| Compound | System | Theory | Remark | Result |
|---|---|---|---|---|
| reaction Rh(cod)(Cp)* → Rh(cyclo[CH2CH2CHCHCH2CHCHCH])(Cp)* + H* on Rh(211) precovered with 11.2 H per nm² | 1.78 nm² cell, cod: 1,5-cyclooctadiene | rev-vdW-DF2 | this method missed its lab check on clean surfaces' barriers; the barrier may be too high, as the path starts above the reactants' lowest state | Ea,app (from the gas-phase reactant) -1.74 eV; ΔETS relative to the clean surface (gas-phase reference for both) 0.99 eV |
| HCHO* → HCO* + H* on Cp-precovered Ru(0001) (1.9 Cp/nm²) | lateral cell area: 1.59 nm² | optB88-vdW//rev-vdW-DF2 | the same calculation in rev-vdW-DF2 missed its lab check on clean surfaces' barriers; any barrier to entering the layer is left out; a reactant or product has no intact minimum | Ea,app (from the gas-phase reactant) -1.18 eV |